First-principles data

| crystal | symmetry | case | theory | formation energy [eV per atom] | observed |
|---|---|---|---|---|---|
| Ra₃Pd₂Ag₃Tl | P6̄2m | - | r2SCAN | -0.3 | - |
| K2O | Pnma | - | r²SCAN+rVV10 | -1.2 | K2O (Fm-3m): formation enthalpy -361.5 kJ/mol (298 K) |
| NaHg | Pmma | - | PBEsol | -0.2 | NaHg (Cmcm): formation enthalpy -42.6 kJ/mol (298 K) |
| CuS (cupric sulfide) | F4̄3m | - | r2SCAN | -0.3 | CuS (P63/mmc): formation enthalpy -53.1 kJ/mol (298 K) |
| Be₃As₂ (beryllium arsenide) | I4̄2d | - | r²SCAN+rVV10 | -0.2 | - |
| Pb2CuIn3S7 | P-1 | no spin | r2SCAN | -0.6 | - |
| MoTc₂C | R3̄m | - | r2SCAN | 0.0 | - |
| LaPdGe | Pnma | - | r2SCAN | -1.0 | - |
| Tl₂SrSnSe₃ | R3m | - | r²SCAN+rVV10 | -1.0 | - |
| BeGeF₆ | R3̄ | - | r²SCAN+U | -2.9 | - |
| LiW₂O₆ | Immm | - | r2SCAN | -2.3 | - |
| Ta2BSe2 | P-3m1 | - | PBE | -0.8 | - |
| LiI₃ | R32 | - | r²SCAN+D4 | -0.6 | - |
| LiBaIrH₆ | F4̄3m | - | r2SCAN | -0.5 | - |
| PbHg(SCN)₄ | I222 | - | r2SCAN | 0.2 | - |
| NaSmGeS4 | P21 | - | r2SCAN | -1.4 | - |
| KCO₂(NO₃) | P1 | - | r2SCAN | -1.1 | - |
| Li₃YBi₂Se₂S₄ | P3̄m1 | - | r2SCAN | -1.3 | - |
| Na2Ge(BO3)2 | R-3m | - | r2SCAN | -2.2 | - |
| WMo2Te2O15 | Cc | - | r2SCAN | -1.6 | - |
| BeAlF₅ | Cmc2₁ | - | r²SCAN+rVV10 | -3.7 | - |
| VMoC2 | P63/mmc | - | r2SCAN | -0.3 | - |
| NbO₂F (niobium dioxide fluoride) | Imma | - | r2SCAN | -2.9 | - |
| Sr₃SnN | Pm3̄m | - | r²SCAN+rVV10 | -0.8 | - |